Calculated properties

According to MACE-MPA-0 (machine-learned potential), manganese osmium silicide (Mn2OsSi) (#47) (biaxial ε∥ = +1.2%, (100) plane) has a lowest optical phonon at the zone centre (negative if imaginary) of 48.68 cm⁻¹. At the r²SCAN+D3(BJ)+SOC level, BaPtInSn2 intermetallic (#44) (biaxial ε∥ = +1.6%, (001) plane) shows a volume of 27.0 Å³ per atom.